{"compound": "Mn₂Ti₃O₈", "space_group": "C2/m, monoclinic", "method": "r2SCAN+U", "highest mode slope [cm-1/GPa]": 3.9, "highest mode Gruneisen parameter": 0.85, "least Gruneisen parameter of modes from 50 cm-1": 0.4, "bulk modulus [GPa]": 152}
{"compound": "BaMo₃Se₃", "space_group": "P6₃/m, hexagonal", "method": "r2SCAN meta-GGA", "highest mode slope [cm-1/GPa]": 1.8, "highest mode Gruneisen parameter": 0.35, "least Gruneisen parameter of modes from 50 cm-1": 0.35, "bulk modulus [GPa]": 56}